Simulation summary

| formula | symmetry | case | theory | result |
|---|---|---|---|---|
| orthorhombic inverse perovskite Sr3SiO | - | - | DFT-r2SCAN | lattice thermal conductivity in its best direction at 300 K by the Boltzmann equation in r2SCAN 2.75 W/(m K) |
| orthorhombic Cd2ZnS3 | Cmc2_1 | temperature: 300 | DFT-r2SCAN | lattice thermal conductivity in its best direction at 300 K by the Boltzmann equation in r2SCAN 9.33 W/(m K); mean lattice thermal conductivity with one isotope of each element at 300 K by the Boltzmann equation in r2SCAN 9.13 W/(m K); share of the heat-carrying phonons' scattering that is by four-phonon collisions at 300 K by the Boltzmann equation in r2SCAN 22.3 %; free path beyond which half of the heat is carried at 300 K by the Boltzmann equation in r2SCAN 174.3 nm; lattice thermal conductivity along a at 300 K by the Boltzmann equation in r2SCAN 8.17 W/(m K); lattice thermal conductivity along b at 300 K by the Boltzmann equation in r2SCAN 8.95 W/(m K) |
| cubic CaLa2Se4 | Fd-3m | temperature: 300, grain: 50 | r2SCAN+rVV10 | lattice thermal conductivity in its best direction at 300 K by the Boltzmann equation in r2SCAN 2.92 W/(m K); mean lattice thermal conductivity with one isotope of each element at 300 K by the Boltzmann equation in r2SCAN 2.94 W/(m K); share of the heat-carrying phonons' scattering that is by four-phonon collisions at 300 K by the Boltzmann equation in r2SCAN 13.7 %; free path beyond which half of the heat is carried at 300 K by the Boltzmann equation in r2SCAN 35.8 nm; lattice thermal conductivity along a at 300 K by the Boltzmann equation in r2SCAN 2.92 W/(m K); lattice thermal conductivity along b at 300 K by the Boltzmann equation in r2SCAN 2.92 W/(m K) |
| tetragonal Al2BiP | I-42d | - | r2SCAN+rVV10 | lattice thermal conductivity in its best direction at 300 K by the Boltzmann equation in r2SCAN 24.11 W/(m K) |
| orthorhombic BeSiN2 | Pna2_1 | temperature: 300 | DFT-r2SCAN | lattice thermal conductivity in its best direction at 300 K by the Boltzmann equation in r2SCAN 148.10 W/(m K); mean lattice thermal conductivity with one isotope of each element at 300 K by the Boltzmann equation in r2SCAN 150.32 W/(m K); share of the heat-carrying phonons' scattering that is by four-phonon collisions at 300 K by the Boltzmann equation in r2SCAN 1.8 %; free path beyond which half of the heat is carried at 300 K by the Boltzmann equation in r2SCAN 196.7 nm; lattice thermal conductivity along a at 300 K by the Boltzmann equation in r2SCAN 146.31 W/(m K); lattice thermal conductivity along b at 300 K by the Boltzmann equation in r2SCAN 139.97 W/(m K) |
| orthorhombic BaZnOS | Cmcm | - | DFT-r2SCAN | lattice thermal conductivity in its best direction at 300 K by the Boltzmann equation in r2SCAN 4.09 W/(m K) |
| rhombohedral TlLaSe2 | R-3m | - | r2SCAN+rVV10 | lattice thermal conductivity in its best direction at 300 K by the Boltzmann equation in r2SCAN 1.51 W/(m K) |
| BiInTe | Pnma | - | r2SCAN+rVV10 | lattice thermal conductivity in its best direction at 300 K by the Boltzmann equation in r2SCAN 4.19 W/(m K) |